Simulation summary

| formula | symmetry | system | method | remark | result |
|---|---|---|---|---|---|
| film of ScPt3(110) on RuSb2(110) | - | - | r²SCAN+rVV10 with HSE06 band edges | this method failed a lab check: a barrier's change between two metals on one substrate | electron barrier 0.0399 eV; hole barrier 0.482 eV |
| film of TiN(100) on Ba2ZrO4(001) | - | - | r²SCAN+rVV10 with HSE06 band edges | this method failed a lab check: a barrier's change between two metals on one substrate | electron barrier 0.240 eV; hole barrier 4.37 eV |
| TiN(100)/Pd2B(010) interface | - | - | r²SCAN+rVV10 | - | work of separation 1.56 J/m²; shortest distance across 2.13 Å; contact potential -1.75 eV |
| Ni(111)/cubic ZrO2(111) interface | - | - | r²SCAN+rVV10 | this method failed a lab check: work of separation | work of separation 1.28 J/m² |
| YMgSn2 | #121 | element: Sn | DFT-r2SCAN | - | range of the isomer shifts of ¹¹⁹Sn's sites 0.34 mm/s; quadrupole splitting of ¹¹⁹Sn 2.22 mm/s |
| RbTbS2(10-11)/hexagonal MoTe2(0001) heterojunction, lattice match 2 | - | - | r²SCAN+rVV10 with HSE06 band edges | 4f levels left out | valence offset (film less substrate) -0.560 eV; conduction offset (film less substrate) 1.36 eV |
| CaZn2P2(0001)/MgO(100) interface | - | - | r²SCAN+rVV10 | - | work of separation 0.576 J/m²; shortest distance across 2.13 Å; interface dipole 1.12 eV |
| NiSi2(111)/cubic C(100) interface, lattice match 4 | - | - | r²SCAN+rVV10 | - | shortest distance across 1.85 Å |